GGA-PBEsol predicts that zirconium oxysulfide (ZrOS) in P-4m2 has a static k value of 18.0.

GGA-PBE gives zinc oxide (ZnO) in P6₃mc (remark: doubtful) a static k value of 11.3. Measurements on ZnO (wurtzite, P63mc) find a static permittivity of 8.5 (averaged).